SrPdAl$_{3}$ (space group Fmm2) was studied in r2SCAN, where its lattice parameter a equals 6.158 Å, its unit-cell parameter b equals 6.162 Å, its c-axis length equals 11.01 Å, its ρ equals 4.370 g/cc, its mean nearest-neighbour distance equals 2.692 Å and its mean interatomic distance between palladium and its 5 nearest neighbouring atoms equals 2.544 Å.
Within LDA, PbCd$_{4}$Se$_{5}$ (space group Imm2) is found to have a calculated smallest direct gap of 1.261 eV.
Sc3Ru2Al (space group P4/mmm) was studied in HISS, where its electronic DOS in a window of about ±0.2 eV centered on the Fermi energy equals 0.361 states/eV per atom.
Co3PtSi4 (space group R3) was studied in PET-OMat-S (machine-learned potential), where its E$_{f}$ equals -0.5 eV/atom.
Within PBEsol, γ-Ni$_{2}$SiO$_{4}$ (+3% (111) biaxial strain) is found to have a net magnetic moment μ of 0.6 μB/atom.
wolframite-type ScNbO$_{4}$ was studied in PET-OMAD-S (machine-learned potential), where its average lattice thermal conductivity at 300 K equals 6.953 W/(m K) and its average lattice thermal conductivity of the isotopically pure crystal at 300 K equals 6.955 W/(m K).
LiAgGa$_{2}$S$_{4}$ (space group I$\bar{4}$2m) was studied in HSE06, where its V/N equals 21 Å3/atom.
SnGe (space group F$\bar{4}$3m) was studied in PBEsol+SOC, where its calculated energy band gap equals 0.0 eV.
Within PBEsol, double perovskite Sr$_{2}$AlTaO$_{6}$ (space group Fm$\bar{3}$m) is found to have a G$_{VRH}$ of 115.0 GPa, an aggregate Young's modulus Y (VRH) of 285.7 GPa, an elastic modulus C$_{11}$ of 325.1 GPa, an elastic modulus C$_{12}$ of 114.0 GPa and an elastic modulus C$_{44}$ of 121.8 GPa.
Mg$_{2}$WRh$_{3}$ (space group P4/mmm) was studied in r2SCAN, where its lattice parameter a equals 2.940 Å, its c-axis length equals 10.17 Å, its ρ equals 10.23 g/cc and its mean nearest-neighbour distance equals 2.665 Å.
Zn$_{2}$SiO$_{4}$ (space group I$\bar{4}$2m) was studied in AM05, where its bulk modulus equals 106 GPa.
Within HSE06, Ba$_{4}$SeTe$_{3}$ (space group Cmmm) (-1.6% (001) biaxial strain) is found to have a calculated smallest direct gap of 2.343 eV.